compound & case & theory & remark & fraction of sites for which q = 0 is the stable charge state [%] & fraction of sites for which q = +2 is the stable charge state [%] \\
\hline
O vacancy in amorphous In–Al–Zn–O with a cation ratio In:Al:Zn of 3:1:2 & 24 sites able to capture electrons sampled, EF − E_CBM = 0 & DD-PBE0 & a learned potential made the glass; not checked against measurements & 71 & 29 \\
V_O defect in amorphous In-Sb oxide, In/Sb = 5/1 & 10 sites able to capture electrons sampled, EF − E_CBM = 0 & HISS & a learned potential made the glass; not checked against measurements & 50 & 50 \\